intermetallic Mg$_{6}$Rh$_{5}$Sn (space group Immm) by r2SCAN -> E$_{f}$ -0.48 eV atom⁻¹
Bi1 Fe1 O6 Sb1 (space group P312) by r2SCAN+U -> average Bader charge of Bi 2.25 e, average Bader charge of Fe 1.96 e, average Bader charge of Sb 3.05 e, average Bader charge of O -1.21 e